[DFT (PBEsol)] Rb₅H₃Cl₂ in #12 (remark: doubtful): hole conductivity effective mass (directional harmonic mean) = 2.924 m0
[SCAN] RbNaO (100) surface in #129, 8.1 Å film (remark: doubtful: it includes the strain energy of another functional's geometry): surface energy γ = 0.44 J m⁻²
[r2SCAN+SOC] V4AuAlC2 in P-6m2, neutral Al vacancy, 32-atom cell, from the pure elements (remark: doubtful: it includes the strain energy of another functional's geometry): defect formation enthalpy ΔH_f = 3.11 eV
[rev-vdW-DF2] Cu3AsS4 in P-43m (remark: doubtful: the average over energy may be far from the value at the Fermi level itself, and can even change the other way): near-Fermi-level density of states (DOS, window half-width ≈ 0.4 eV) = 0.410 states/eV per atom
[DFT-LDA] ZrNi2Cu in I4/mmm (remark: doubtful: it includes the strain energy of another functional's geometry): formation energy = -0.34 eV per atom
[DFT (PBEsol)] Ni₈P (101) surface in #139, 9.4 Å film: calculated band-gap energy = 0.00 eV
[r2SCAN meta-GGA] A15 Mo₃Pt, Li_Pt, 1 in 8: near-Fermi-level density of states (DOS, window half-width ≈ 0.4 eV) = 0.908 states/eV per atom
[r2SCAN meta-GGA] Hf₆CN₅ in #10, neutral C_N (site 3 of 3), 24-atom cell: near-Fermi-level density of states (DOS, window half-width ≈ 0.4 eV) = 0.219 states/eV per atom
[r2SCAN meta-GGA] Nb₃Pd₂ (101) surface in #139, 8.3 Å film: work function = 4.20 eV
[DFT (PBEsol)] TaRuNiCu in Pmmm: unit-cell edge length a = 3.503 Å, unit cell dimension b = 3.769 Å, unit-cell edge length c = 3.945 Å
[r2SCAN meta-GGA] ζ-V₂O₅ in #12, neutral Va_O (site 7 of 8), 42-atom cell: net magnetic moment of the simulation cell (spin only) = 2 μB, largest single-site spin moment (m_max) = 0.642 μB
[OFR2] Ti₃CuAl₂ in #10, neutral Al_Cu, 24-atom cell: near-Fermi-level density of states (DOS, window half-width ≈ 0.4 eV) = 0.909 states/eV per atom
[mBEEF] Sr2Ag2Ge, (010) film, about 12 Å thick (on the ordered crystal's own axes), with Au for the outermost Ag: near-Fermi-level density of states (DOS, window half-width ≈ 0.2 eV) = 0.407 states/eV per atom
[mBEEF] FePt₂Zn (110) surface in #123, 9.8 Å film: work function = 4.97 eV
[HSE06 hybrid DFT] ordered SnS₀.₂Se₀.₈ (001) surface in #139, 14.8 Å film: calculated band-gap energy = 0.24 eV
[r2SCAN meta-GGA] Ca₃Al₂O₆ in #139, Se_O (next to 1 Al), 1 in 30: calculated maximum bandgap in the neighbourhood of the Fermi energy = 3.230 eV, calculated occupied-unoccupied gap = 3.230 eV
[HSE06 hybrid DFT] ZrIr₂Si (001) surface in #63, 6.9 Å film: near-Fermi-level density of states (DOS, window half-width ≈ 0.2 eV) = 0.608 states/eV per atom
[r2SCAN meta-GGA] Al2BiSbO8 in Cmmm, Hg substituting for Al, 1 in 4: unit-cell edge length a = 6.455 Å, unit cell dimension b = 6.634 Å, unit-cell edge length c = 6.356 Å, average nearest-neighbor distance at the 6-coordinate dopant site = 2.192 Å, atomic volume change ΔΩ/Ω_0 = 6.332 %
[r2SCAN meta-GGA] FrAuI₂Cl (100) surface in #139, 16.2 Å film: ionization energy = 6.08 eV
[PBE0-1/3] Zn₃Mo₂O₉ in #11: calculated maximum bandgap in the neighbourhood of the Fermi energy = 6.060 eV, calculated occupied-unoccupied gap = 6.060 eV
[r2SCAN meta-GGA] ordered Ta₀.₇₅Nb₀.₂₅C in #166, Ti_Ta (site 3 of 3), 16.7% Ti: near-Fermi-level density of states (DOS, window half-width ≈ 0.4 eV) = 0.305 states/eV per atom
[PBEsol+DMFT] Ru₅Co₇ in #156, Mn_Co (site 1 of 7), 14.3% Mn: highest long-lived on-site d-electron moment in the paramagnetic (PM) phase = 2.625 μB, maximum equal-time d-shell moment = 3.131 μB
[TM] Ru₂ZnAl₃ (101) surface in #123, 11.7 Å film (remark: doubtful: it includes the strain energy of another functional's geometry): surface energy γ = 2.83 J m⁻²
[optB86b-vdW] V2MoFe in Fm-3m, Ru substituting for Fe, 1 in 8 (remark: doubtful: it includes the strain energy of another functional's geometry): energy of substitution = -0.31 eV
[DFT (PBEsol)] Au₃Ag₆In₂ in #12: formation energy = -0.11 eV per atom
[MACE-MPA-0 (machine-learned potential)] RuCo₂Cu in #119: softest optical mode frequency at q = 0 (negative if unstable) = 163.5 cm-1
[r2SCAN meta-GGA] Mo₄AgCuAl₁₀ in #47, neutral Oᵢ, 32-atom cell: near-Fermi-level density of states (DOS, window half-width ≈ 0.4 eV) = 0.162 states/eV per atom
[HSE06 hybrid DFT] CaLa₂Se₄ in #10, neutral Ca_La (site 1 of 2), 28-atom cell, from the pure elements (remark: doubtful: it includes the strain energy of another functional's geometry): defect formation enthalpy ΔH_f = 2.50 eV
[HSEsol] Co₃Pt₅ in #123: calculated band-gap energy = 0.00 eV
[HISS] ScSeCl in Pmmn, sheet, 2 layers: calculated smallest valence-to-conduction band gap at the same k-point = 2.907 eV, hole conductivity effective mass (directional harmonic mean) = 0.361 m0
[r2SCAN+D3(BJ)] AlOCl in #29: electron effective mass = 0.49 m0
[r2SCAN meta-GGA] Ti₂In (001) surface in #63, 12.0 Å film: calculated band-gap energy = 0.00 eV